Simulation summary

Calculations on ZrVSi on InAlAs2(110) with r2SCAN with HSE06 band edges (remark: this method failed its lab check) yield a Schottky barrier height for electrons of 0.54 eV and a Schottky barrier height for holes of 0.82 eV. With r2SCAN with HSE06 band edges, we obtain for Er3Si5 on Si(110), with segregated Sc (remark: this method failed its lab check; 4f levels left out) a Schottky barrier height for electrons of 0.66 eV and a Schottky barrier height for holes of 0.46 eV. Calculations on monolayer WSSe (Se side down) on Bi(01-12) with r2SCAN+rVV10 with HSE06 band edges (remark: this method failed a lab check: a barrier's change between two contacts, against spectra) yield a Schottky barrier height for electrons of 0.92 eV and a Schottky barrier height for holes of 1.01 eV. With r2SCAN with HSE06 band edges, we obtain for α-FeSi2 on ZnO(10-10) (remark: this method failed its lab check) a Schottky barrier height for electrons of -0.05 eV and a Schottky barrier height for holes of 2.55 eV. Calculations on Y(0001) on a BaF₂(111) (fluorite structure) substrate with r2SCAN+rVV10 with HSE06 band edges yield a Schottky barrier height for electrons of 1.54 eV. With r2SCAN with HSE06 band edges, we obtain for a Pd₂Ge/ZnO(0001) Schottky junction (remark: this method failed its lab check) a Schottky barrier height for electrons of 0.18 eV and a Schottky barrier height for holes of 2.32 eV. Calculations on a Rh/β-Ga₂O₃(001) Schottky junction with r2SCAN with HSE06 band edges (remark: this method failed its lab check) yield a Schottky barrier height for electrons of 1.20 eV and a Schottky barrier height for holes of 2.99 eV. With r2SCAN with HSE06 band edges, we obtain for an Au/InGaAs₂(001) Schottky junction (remark: this method failed a lab check: a barrier's change between two contacts on one III–V crystal; this method failed a lab check: a barrier's change between two nitrides or other such compounds on Si or Ge) a Schottky barrier height for electrons of 0.09 eV and a Schottky barrier height for holes of 0.43 eV.